formula, space group, functional, result
Ta4AlGeC2, P-6m2, r²SCAN, imaginary part of the interband dielectric function at 0.5 eV 40; imaginary part of the interband dielectric function at 0.75 eV 36; imaginary part of the interband dielectric function at 1 eV 39; imaginary part of the interband dielectric function at 1.25 eV 24; imaginary part of the interband dielectric function at 1.5 eV 27; imaginary part of the interband dielectric function at 2 eV 16
CaCu5Ga2, Immm, r²SCAN, imaginary part of the interband dielectric function at 0.5 eV 93; imaginary part of the interband dielectric function at 0.75 eV 56; imaginary part of the interband dielectric function at 1 eV 39; imaginary part of the interband dielectric function at 1.25 eV 30; imaginary part of the interband dielectric function at 1.5 eV 21; imaginary part of the interband dielectric function at 2 eV 7.0
Ta3NbC4, Cmmm, r²SCAN, imaginary part of the interband dielectric function at 0.5 eV 36; imaginary part of the interband dielectric function at 0.75 eV 19; imaginary part of the interband dielectric function at 1 eV 14; imaginary part of the interband dielectric function at 1.25 eV 11; imaginary part of the interband dielectric function at 1.5 eV 9.8; imaginary part of the interband dielectric function at 2 eV 8.3
CuIn2SbO6, R3, r²SCAN, imaginary part of the interband dielectric function at 3 eV 0.46; imaginary part of the interband dielectric function at 5 eV 1.9
Ag3Au2Zn2, Immm, r²SCAN, imaginary part of the interband dielectric function at 3 eV 6.6; imaginary part of the interband dielectric function at 5 eV 3.9
VNi5In, P4/mmm, r²SCAN, imaginary part of the interband dielectric function at 0.5 eV 29; imaginary part of the interband dielectric function at 0.75 eV 62; imaginary part of the interband dielectric function at 1 eV 71; imaginary part of the interband dielectric function at 1.25 eV 80; imaginary part of the interband dielectric function at 1.5 eV 55; imaginary part of the interband dielectric function at 2 eV 43
ThCd2Sn, P4/mmm, r²SCAN, imaginary part of the interband dielectric function at 0.5 eV 65; imaginary part of the interband dielectric function at 0.75 eV 48; imaginary part of the interband dielectric function at 1 eV 33; imaginary part of the interband dielectric function at 1.25 eV 29; imaginary part of the interband dielectric function at 1.5 eV 28; imaginary part of the interband dielectric function at 2 eV 15
Ca2Pd3GaGe4, P-4m2, r²SCAN, imaginary part of the interband dielectric function at 3 eV 10; imaginary part of the interband dielectric function at 5 eV 7.1
SrMgAgSi2, I-4m2, r²SCAN, imaginary part of the interband dielectric function at 0.5 eV 5.7; imaginary part of the interband dielectric function at 0.75 eV 7.3; imaginary part of the interband dielectric function at 1 eV 6.0; imaginary part of the interband dielectric function at 1.25 eV 6.8; imaginary part of the interband dielectric function at 1.5 eV 11; imaginary part of the interband dielectric function at 2 eV 14
Hf4GaP, I422, r²SCAN, imaginary part of the interband dielectric function at 3 eV 15; imaginary part of the interband dielectric function at 5 eV 9.2
HfTi2Ru, Immm, r²SCAN, imaginary part of the interband dielectric function at 0.5 eV 48; imaginary part of the interband dielectric function at 0.75 eV 33; imaginary part of the interband dielectric function at 1 eV 26; imaginary part of the interband dielectric function at 1.25 eV 28; imaginary part of the interband dielectric function at 1.5 eV 28; imaginary part of the interband dielectric function at 2 eV 27
Ba2Mg5Zn4, C2/m, r²SCAN, imaginary part of the interband dielectric function at 0.5 eV 98; imaginary part of the interband dielectric function at 0.75 eV 60; imaginary part of the interband dielectric function at 1 eV 39; imaginary part of the interband dielectric function at 1.25 eV 28; imaginary part of the interband dielectric function at 1.5 eV 24; imaginary part of the interband dielectric function at 2 eV 14